DFT results

Crystal & Symmetry & Functional & Remark & V/N [Å^3/atom] \\
\hline
TiCo4Cu & F-43m & r²SCAN & doubtful & 12.0 \\